First-principles data

WMoS4 (P-6m2, #187), at a pressure of 0.5 GPa
functional: PBE+D3(BJ)
static dielectric constant: 12.4

Cu2AlGaO4 (P-3m1)
functional: PBE
static dielectric constant: 10.1